Simulation summary

When the initial uptake of tricarbonyl(trimethylenemethane)ruthenium after the inhibitor (dimethylamino)trimethylsilane (100 Pa; a full layer wherever it stays) on TiN(111), with a full layer of F in the places of the next N versus amorphous SiO2 with 4.1 OH per nm² (P_prec = 10 Pa) is calculated with transition-state theory on r²SCAN+rVV10 (no better than guessing on published processes) (remark: this method missed its lab check on sticking probabilities; first steps on ideal surfaces, not a film's selectivity; one patch of a glass that a learned potential made; the limits are for a further step that takes 1 s or no time; the reference surface relaxed to a lower form; the slab has a lower form; this approach missed its lab check on selectivity; uptake on F-covered TiN may be too high; uptake on SiO2 is rough), the lower limit of log10 of the uptake rate on F-covered TiN over that on SiO2 (150 °C) is 12.2, the lower limit of log10 of the uptake rate on F-covered TiN over that on SiO2 (250 °C) is 10.4, the upper limit of log10 of the uptake rate on F-covered TiN over that on SiO2 (150 °C) is 15.8 and the upper limit of log10 of the uptake rate on F-covered TiN over that on SiO2 (250 °C) is 15.3.